Simulation summary

triclinic CoGa2SSe3 (space group P1, triclinic) by DFT-PBEsol (remark: not the ground state) → max. atomic spin moment ms 2.042 μ_B
trigonal NiTi (space group P31m, trigonal), +2% uniaxial strain along [0001], other dimensions held by DFT-PBEsol → max. atomic spin moment ms 0.000 μ_B, E_strained − E_unstrained 2.407 meV per atom, uniaxial stress (tension positive) 3.686 GPa
monoclinic Sr2IrInO6 (space group C2/m, monoclinic), +1.5% biaxial strain in the (001) plane, other dimensions held by hybrid DFT (HSE06) → max. atomic spin moment ms 1.268 μ_B
monoclinic Ca5MnSe6 (space group C2/m, monoclinic) by EV93 → max. atomic spin moment ms 4.422 μ_B
trigonal SrRuFeO6 (space group P312, trigonal) by hybrid DFT (HSE06) → max. atomic spin moment ms 2.750 μ_B
trigonal BaIrPtO6 (space group P312, trigonal), +1% biaxial strain in the (0001) plane, other dimensions held by r²SCAN+SOC → max. atomic spin moment ms 1.166 μ_B, largest magnitude of the atomic orbital moment μL 0.029 μ_B
C14H16Cu2N8S4 (space group P-1), at 2 GPa by r²SCAN+D3(BJ) → max. atomic spin moment ms 0.509 μ_B
AmOI, two-dimensional (2D) nanosheet by rev-vdW-DF2+U+SOC → max. atomic spin moment ms 5.765 μ_B, largest magnitude of the atomic orbital moment μL 1.725 μ_B
Ta2WVSe8 (space group P3m1), on the lattice of Ta2WVS8 by rev-vdW-DF2 → max. atomic spin moment ms 0.687 μ_B
tetragonal LaCrCl2F4 (space group I4/mmm, tetragonal), spins alternating (101) planes by DFT-PBEsol → max. atomic spin moment ms 2.469 μ_B, total energy with respect to the ferromagnetically initialized calculation -3.05 meV per Cr atom
ZnMn2CrO6 (space group R3), +1.5% biaxial strain in the (0001) plane by hybrid DFT (HSE06) → max. atomic spin moment ms 3.608 μ_B
tetragonal Mg5CrNi2O8 (space group P4/mmm, tetragonal) by DFT (r2SCAN) (remark: doubtful: two programs disagree under PBEsol) → max. atomic spin moment ms 3.098 μ_B